Calculated properties

gas-phase silylation transition structure for Ti(CH3CH(CH3)O)4 + SiH4 → Ti(CH3CH(CH3)O)3(SiH3) + CH3CH(CH3)OH, on the singlet potential energy surface by ωB97X-D3(BJ) => Ti-O distance (breaking bond) 2.01 Å, Ti-O Mayer bond order (breaking bond) 0.52, H-Si distance (breaking bond) 1.94 Å, H-Si Mayer bond order (breaking bond) 0.39, Ti-Si distance (forming bond) 3.01 Å, Ti-Si Mayer bond order (forming bond) 0.39
reactant complex of the gas-phase ligand exchange Ti(CH3CH(CH3)O)4 + SiH2Cl2 → Ti(CH3CH(CH3)O)3Cl + SiH2ClOCH(CH3)2, multiplicity: singlet by ωB97X-D3(BJ) => Ti-O distance (bond that the reaction breaks) 1.83 Å, Ti-O Mayer bond order (bond that the reaction breaks) 0.81, Si-Cl distance (bond that the reaction breaks) 2.05 Å, Si-Cl Mayer bond order (bond that the reaction breaks) 1.11, Ti-Cl distance (bond that the reaction forms) 4.41 Å, Ti-Cl Mayer bond order (bond that the reaction forms) 0.00